First-principles data

PBE+D3(BJ) predicts that a sheet of Pt3SSe2Te3 in P3m1 (2 layers) has a cleavage energy of 0.85 J/m^2.
LDA gives a neutral O interstitial in CGe3Si2 in P3m1 (24-atom cell, from the pure elements) (remark: doubtful: it includes the strain energy of another functional's geometry) a formation energy E_f of -4.13 eV.
PBE gives the K2PtCl6-type Cl6Rb2W(111) surface (17.0 Å film) (remark: doubtful: it includes the strain energy of another functional's geometry) a surface formation energy of 0.10 J/m^2.
PBEsol gives the (11-20) surface of In4GaAs2Sb3 in R3m (6.7 Å film) a surface formation energy of 0.49 J/m^2.